First-principles data

[PET-MAD-S 1.6 (machine-learned potential)] TiWCP (P-6m2, #187): atomic volume = 12.4 Å^3/atom
[DFT (PBE)] elemental silver (Ag): bulk modulus B0 = 93 GPa [experimental value: bulk modulus = 104 GPa (300 K)]
[r²SCAN+D3(BJ)] TiF2Cl2 (Cmmm, #65), (010) in-plane biaxial strain of -1% (remark: doubtful): direction-averaged hole mass mh (harmonic mean) = 1.487 mₑ
[DFT (PBE)] AlScTa2O8 (P2, #3) (remark: doubtful: it includes the strain energy of another functional's geometry): E_form = -3.06 eV per atom
[Stillinger-Weber (force field)] tungsten disulphide (WS2), 2D form (remark: without LO-TO splitting): highest optical phonon frequency at Γ = 486 cm⁻¹
[EAM (force field)] Fe6Co (C2/m, #12) (remark: without LO-TO splitting): highest optical phonon frequency at Γ = 311 cm⁻¹
[DFT (PBE)] Ca2Co2In (C2, #5): total magnetic moment per atom = 0.00 Bohr magnetons per atom
[GFN1-xTB (tight binding)] Nb2W2Se7Te (Cm, #8), (100) in-plane biaxial strain of -1.5%: calculated energy gap = 0.00 eV
[CHGNet 0.3.0 (machine-learned potential)] InAl2P3 (Cmc21, #36), -2.25% (001) biaxial strain, out-of-plane dimension fixed: E(ε) − E(0) = 10.69 meV/atom, ⟨σ∥⟩ (tension positive) = -3.610 GPa
[DFT (PBEsol)] CdZn5S3Se3 (Cm, #8): lattice parameter along the a axis = 14.62 Å, cell length b = 3.930 Å, unit-cell parameter c = 9.409 Å, volumetric mass density = 4.927 g/cm³, ⟨dNN⟩ = 2.367 Å, conventional-cell β = 105.6 degrees
[MACE-MPA-0 (machine-learned potential)] ThIrIn (P-62m, #189): second-order elastic constant C44 = 52.37 GPa, ν_VRH = 0.357, polycrystalline longitudinal sound velocity = 3.667 km s⁻¹, transverse acoustic velocity vT in polycrystalline form = 1.731 km s⁻¹, θD^el = 204.3 K
[PBE+D3(BJ)] CsSnClI2 (Pmmm, #47): conduction-band effective mass = 0.79 mₑ
[DFT (PBEsol)] BaTiTe2H2 (Pmm2) (remark: doubtful: the gap is so narrow that the bands may be inverted): conduction-band effective mass = 0.55 mₑ
[HSE03] KNbO3 (Pm-3m), +1.2% uniaxial strain along [111]: calculated energy gap = 2.47 eV
[DFT (PBE)] InAlO3 (R3c, #161) (remark: doubtful): direction-averaged hole mass mh (harmonic mean) = 2.684 mₑ
[LAK] Sc5Al2P7 (C2/m, #12), (010) in-plane biaxial strain of +2%: average DOS within approximately ±0.4 eV of the Fermi level = 0.082 states/eV per atom